DFT results

According to DFT-r2SCAN, interstitial O in amorphous InGaZnO4 (at a site where it rests at charge 0 as a peroxide ion, with O bonded to Ga at 1.95 Å, Ga at 2.16 Å, and O bonded to Zn at 1.99 Å, Ga at 2.03 Å, Fermi level at the conduction band minimum, against ½O2) (remark: a learned potential made the glass; not checked against measurements, and a related check on crystals missed; a single hole may be bound too weakly; one site in one model; includes a lasting rearrangement of the glass) has a formation energy (charge -1) of 0.40 eV.

According to rev-vdW-DF2, Ni(cyclo[C(CHCH3)CHCHCHCH]) adsorbed on Al/Ni-terminated NiAl(110) (remark: this method missed its lab check) has a formation energy (against Ni(s), CH4(g) and H2(g)) of 6.86 eV.

According to RPBE//rev-vdW-DF2, Mo((CH3)3CN)(N(CH3)2) adsorbed on Si-terminated Mo5Si3(110) (remark: the same calculation in rev-vdW-DF2 missed its lab check; a ligand is bound by another atom than usual) has a formation energy (against Mo(s), CH4(g), NH3(g) and H2(g)) of 6.56 eV.

At the r2SCAN+rVV10//rev-vdW-DF2 level, SiH adsorbed on Si-terminated ZrSi2(021) (axes c < a < b) (remark: the same calculation in rev-vdW-DF2 missed its lab check) shows a formation energy (against SiH4(g) and H2(g)) of -0.86 eV.

According to HISS, an O vacancy near the Al2O3/4H-SiC(0001) interface (2.2 Å into the amorphous Al2O3 from interface 2, the C face, (000-1), of 4H-SiC against Al2O3, at a site bonded to 3 Al, Fermi level at the VBM of 4H-SiC, against O2 molecules) (remark: one site in one model; includes a wider rearrangement of the stack; not converged with the cell's size; a lower structure may be missing; not checked against measurements) has a formation energy (charge +2) of 2.27 eV.

According to rev-vdW-DF2, NCCN adsorbed on the Rh (211) facet (remark: this method missed its lab check) has a formation energy (against NH3(g), CH4(g) and H2(g)) of 4.22 eV.

According to RPBE//rev-vdW-DF2, Co(CH2CHCH2)(CO) on Co/Si-terminated CoSi(100) (remark: the same calculation in rev-vdW-DF2 missed its lab check) has a formation energy (against Co(s), CH4(g), H2O(g) and H2(g)) of 4.61 eV.

At the rev-vdW-DF2 level, Ta(HI)NI(ads) on nitrogen-terminated ε-TaN(10-11) (remark: this method missed its lab check; some starts fell apart, so it may be short-lived) shows a formation energy (against Ta(s), HI(g), NH3(g) and H2(g)) of -3.87 eV.

According to r2SCAN+rVV10//rev-vdW-DF2, Si-terminated NiSi2(111) slab carrying adsorbed Ni(CH3NC(CH2)NCH3) (remark: the same calculation in rev-vdW-DF2 missed its lab check; some starts fell apart, so it may be short-lived) has a formation energy (against Ni(s), CH4(g), NH3(g) and H2(g)) of 4.15 eV.

According to RPBE//rev-vdW-DF2, adsorbed SiClCH3 on the silicon-terminated (210) surface of TiSi (indexed with b < c < a) (remark: the same calculation in rev-vdW-DF2 missed its lab check) has a formation energy (against CH4(g), SiH4(g), HCl(g) and H2(g)) of -0.55 eV.

According to optB88-vdW//rev-vdW-DF2, CH3NC adsorbed on the Mo (111) facet (remark: the same calculation in rev-vdW-DF2 missed its lab check) has a formation energy (against CH4(g), NH3(g) and H2(g)) of 1.44 eV.

According to optB88-vdW//rev-vdW-DF2, Al(C2H5)/θ-CuAl2(001) (Al-terminated) (remark: the same calculation in rev-vdW-DF2 missed its lab check) has a formation energy (against Al(s), CH4(g) and H2(g)) of 1.03 eV.

According to DFT-r2SCAN, the N_O defect in amorphous Ga2O3 (site mean, EF set to the CBM, μ values = ½E(N2) and ½E(O2)) (remark: a learned potential made the glass; not checked against measurements, and a related check on crystals missed; a single hole may be bound too weakly) has a formation energy (charge 0) of 4.63 eV.

At the rev-vdW-DF2 level, SiHI2 adsorbed on the (010) surface of NiSi with mixed Ni/Si termination (lattice parameters b < a < c) (remark: this method missed its lab check; a bond is so stretched that an adsorbate may be little more than its pieces; some starts fell apart, so it may be short-lived) shows a formation energy (against HI(g), SiH4(g) and H2(g)) of -2.89 eV.

At the DD-PBE0 level, the F dopant at the O site of amorphous In-Zn-O with cation ratio In:Zn = 5:1 (O site, host d(O–In) = 2.08, 2.17, 2.28, 2.29 Å, EF = E_CBM, μ = ½E(F2) and ½E(O2)) (remark: a learned potential made the glass; not checked against measurements; one site in one model) shows a formation energy (charge +1) of -1.24 eV and a formation energy (charge -1) of -0.36 eV.

According to rev-vdW-DF2, CHCN adspecies on the Si termination of CoSi2(111) (remark: this method missed its lab check) has a formation energy (against CH4(g), NH3(g) and H2(g)) of 3.55 eV.